Computed values

BEEF-vdW run on BaNiO3 (P63mc, #186), niobium substitutional on nickel, 1 of 6 replaced finished: net spin moment of the cell = 0.999 μB, largest spin moment on one atom = 0.639 μB
DFT (r2SCAN) run on BrCrSe, antimony substitutional on selenium in a sheet, 1 of 12 replaced finished: net spin moment of the cell = 37 μB, largest spin moment on one atom = 3.219 μB
r2SCAN+rVV10 run on ordered Cs1.5Na1.5As (R-3m, #166), lead substitutional on sodium, 1 of 12 replaced (remark: doubtful: the cell's symmetry or starting geometry may have kept it from a lower structure) finished: net spin moment of the cell = 3 μB, largest spin moment on one atom = 0.459 μB
DFT-PBEsol run on AgZn2InTe4 (I-42m), Pb substituting for In, 1 in 4 (remark: doubtful) finished: net spin moment of the cell = 0.496 μB, largest spin moment on one atom = 0.051 μB
r2SCAN+rVV10 run on AgCoF4 (Cmmm, #65), iridium substitutional on cobalt, 1 of 4 replaced (remark: not the ground state) finished: net spin moment of the cell = 12 μB, largest spin moment on one atom = 3.044 μB
DFT (r2SCAN) run on Al2Te4Zn (P-42m, #111), indium substitutional on zinc, 1 of 4 replaced finished: net spin moment of the cell = 0.926 μB, largest spin moment on one atom = 0.211 μB
SCAN run on O4Pb3 (Pbam, #55), manganese substitutional on lead (site 2 of 2), 1 of 12 replaced (remark: doubtful: the moment doesn't fit the electron count, so bands are partly filled on this k-mesh) finished: net spin moment of the cell = 3.554 μB, largest spin moment on one atom = 3.522 μB
DFT (r2SCAN) run on NbNi2Zn3 (P4/mmm), Mn substituting for Ni, 1 in 8 (remark: doubtful) finished: net spin moment of the cell = 4.032 μB
TM run on CaPbSe4Sr2 (P2/m, #10), aluminum substitutional on lead, 1 of 4 replaced finished: net spin moment of the cell = 1 μB, largest spin moment on one atom = 0.246 μB
SCAN+rVV10 run on AgAs2In3Te2 (P-4m2, #115), tin substitutional on indium (next to 2 As and 2 Te), 1 of 12 replaced (remark: doubtful) finished: net spin moment of the cell = 0.250 μB, largest spin moment on one atom = 0.037 μB
DFT-PBEsol run on AsSU (I4/mmm, #139), neutral sulfur vacancy, 30 atoms per supercell (remark: doubtful) finished: net spin moment of the cell = 21.98 μB
DFT (LDA) run on VAl12 (Im-3), neutral Al vacancy, 52-atom cell (remark: doubtful) finished: net spin moment of the cell = 0.000 μB
BEEF-vdW run on BrCl2INb (Immm, #71), neutral iodine vacancy, 30 atoms per supercell finished: net spin moment of the cell = 0.999 μB, largest spin moment on one atom = 0.179 μB
DFT (LDA) run on F2H2Sn (P21, #4), indium substitutional on tin, 1 of 6 replaced finished: net spin moment of the cell = 1 μB
r2SCAN+rVV10 run on Bi2GeMnS6 (R3, #146), neutral bismuth vacancy (site 1 of 2), 30 atoms per supercell (remark: not the ground state; doubtful: the cells may differ in a second way, such as a distortion that only some of them made, so their differences needn't come from the stated change) finished: net spin moment of the cell = 10 μB, largest spin moment on one atom = 4.203 μB
DFT-PBEsol run on F4Pd (I41md, #109), iridium substitutional on palladium, 1 of 8 replaced finished: net spin moment of the cell = 1 μB, largest spin moment on one atom = 0.558 μB